DFT results

r2SCAN run on hexagonal CaCu2Si in P6_3/mmc, #194 finished: average volume per atom = 17.7 A^3/atom
r2SCAN run on orthorhombic CaBi2Nb2O9 finished: average volume per atom = 13.4 A^3/atom